{"compound": "BiNiVO5", "space_group": "P-1", "system": "neutral Ni vacancy", "method": "r2SCAN+U", "net moment change per monovacancy (ΔM_vac) [Bohr magnetons]": 2.81}
{"compound": "SnIrO4", "space_group": "P21/c", "system": "neutral O vacancy", "method": "DFT (r2SCAN)", "net moment change per monovacancy (ΔM_vac) [Bohr magnetons]": 0.00}
{"compound": "YAgTe2", "space_group": "P3m1", "system": "neutral Te monovacancy", "method": "r2SCAN+rVV10", "net moment change per monovacancy (ΔM_vac) [Bohr magnetons]": 0.00}
{"compound": "NaAgBi", "space_group": "P-6m2", "system": "neutral Bi monovacancy", "method": "r2SCAN+rVV10", "net moment change per monovacancy (ΔM_vac) [Bohr magnetons]": 0.00}
{"compound": "CaAg3Ga2", "space_group": "Cmmm", "system": "neutral Ca monovacancy", "method": "DFT (r2SCAN)", "net moment change per monovacancy (ΔM_vac) [Bohr magnetons]": 0.00}
{"compound": "MgIn2Te4", "space_group": "I-4", "system": "neutral Mg vacancy", "method": "DFT (r2SCAN)", "net moment change per monovacancy (ΔM_vac) [Bohr magnetons]": 2}
{"compound": "CaVSiO5", "space_group": "P21/c", "system": "neutral O monovacancy", "method": "r2SCAN+U", "net moment change per monovacancy (ΔM_vac) [Bohr magnetons]": 0.00}
{"compound": "InAlS3", "space_group": "P61", "system": "neutral Al monovacancy", "method": "DFT (r2SCAN)", "net moment change per monovacancy (ΔM_vac) [Bohr magnetons]": 1}
{"compound": "CdInAsS", "space_group": "R3m", "system": "neutral S monovacancy", "method": "r2SCAN+rVV10", "net moment change per monovacancy (ΔM_vac) [Bohr magnetons]": 0.00}
{"compound": "double perovskite Ba2CoWO6", "system": "neutral O monovacancy", "method": "r2SCAN+U", "net moment change per monovacancy (ΔM_vac) [Bohr magnetons]": 0.00}
{"compound": "NiFeS4", "space_group": "P21/c", "system": "neutral Ni monovacancy", "method": "DFT (r2SCAN)", "net moment change per monovacancy (ΔM_vac) [Bohr magnetons]": 0.70}
{"compound": "Dy3Ir3Ga8", "space_group": "Immm", "system": "neutral Ga monovacancy", "method": "DFT (r2SCAN)", "remark": "4f moments left out", "net moment change per monovacancy (ΔM_vac) [Bohr magnetons]": 0.00}
{"compound": "inverse spinel dizinc stannate", "space_group": "Imma", "system": "neutral Zn monovacancy", "method": "DFT (r2SCAN)", "net moment change per monovacancy (ΔM_vac) [Bohr magnetons]": 0.00}
{"compound": "AuTi5N4", "space_group": "R-3m", "system": "neutral N monovacancy", "method": "DFT (r2SCAN)", "net moment change per monovacancy (ΔM_vac) [Bohr magnetons]": 0.00}
{"compound": "SrGe(BO3)2", "space_group": "R-3", "system": "neutral O monovacancy", "method": "DFT (r2SCAN)", "net moment change per monovacancy (ΔM_vac) [Bohr magnetons]": 0.00}
{"compound": "Zn2FeCr3O8", "space_group": "R-3m", "system": "neutral O monovacancy", "method": "DFT (r2SCAN)", "net moment change per monovacancy (ΔM_vac) [Bohr magnetons]": 0.00}